Simulation summary

Within DFT-HSE06, an osmium-for-zirconium substitution in monoclinic ZrO$_2$ (#14) (charge +1, spin 3/2, about C1 symmetry, nucleus: Os with 6 O at 1.90 to 2.04 Å, part of the defect and with the most spin) (remark: transition-metal guests' couplings missed their lab check; much of the isotropic part may be the PAW potential's error; the PAW potential made test molecules' isotropic parts too large; the orbital term is left out, and may be large; the isotropic part lacks core polarization; in a test radical the isotropic part was over 25% off the all-electron value) is found to have a smallest-magnitude principal Os-189 HFCC of -294 MHz, a principal value of A(¹⁸⁹Os) of intermediate magnitude of -306 MHz and a ¹⁸⁹Os HFC tensor eigenvalue with the largest absolute value of -313 MHz.